Calculated properties

Q: What does DD-PBE0 on HSE06 geometries give for W on Hf's site next to Y on Hf's site in HfZrO4 (space group Pc) (polar orthorhombic phase, Hf and Zr in alternate (001) planes, charge 0, spin 1/2, about C1 symmetry, nucleus: W with 7 O at 1.89 to 2.25 Å, part of the defect and with the most spin) (remark: transition-metal guests' couplings missed their lab check; the orbital term is left out, and may be large; the isotropic part lacks core polarization)?
A: The anisotropic ¹⁸³W hyperfine coupling constant b (A∥ = a + 2b) is -32.9 MHz.

Task: estimate the PBEsol on HSE06 geometries result for a pair made of a missing hafnium atom and tungsten incorporated on the hafnium sublattice in monoclinic hafnia (space group P2_1/c) (charge -1, spin 1/2, about C1 symmetry, nucleus: W with 7 O at 1.75 to 2.30 Å, part of the defect, 3.67 Å from the atom with the most spin) (remark: transition-metal guests' couplings missed their lab check; this charge is never the stable one; the isotropic part lacks core polarization).
Answer: anisotropic ¹⁸³W hyperfine coupling constant b (A∥ = a + 2b) -0.11 MHz